diffusion of the Ta vacancy along the Σ7 (21-30) twin boundary in WC-type TaN | PBEsol (remark: not checked against measurements) | defect formation energy at the boundary minus that of the same defect in bulk TaN 0.15 eV